First-principles data

Crystal, Symmetry, Case, Method, Result
Zr4FeNiSb2, Pm, -, rVV10, N(E) within ~0.2 eV of E_F 0.832 states/eV per atom
TiZr2C2, Immm, ε_biax = +2% in the (001) plane, HSE06, N(E) within ~0.2 eV of E_F 0.397 states/eV per atom; strain energy 14.94 meV per atom; mean in-plane stress (negative in compression) 8.078 GPa